Simulation summary

With DFT-LDA, we obtain for charge-compensated Al/Si co-doped polar orthorhombic ZrO2 (Pca2_1) with Al on 6.25% and Si on 3.12% of cation sites and vacancies on 1.56% of O sites (unstressed, one Zr29Al2SiO63 special quasi-random structure, single-domain, long axis labelled 1, positive 3 along the polarization relative to the fluorite parent phase) (remark: not checked against measurements; the polar phase is strongly distorted) a d33 piezoelectric coefficient of -3.8 pm/V, a d31 piezoelectric coefficient of 1.6 pm/V, a d32 piezoelectric coefficient of -6.0 pm/V, a d15 piezoelectric coefficient of -7.4 pm/V, a d24 piezoelectric coefficient of 15.9 pm/V and an effective d33,f of a film clamped by its substrate, along c of -5.47 pm/V.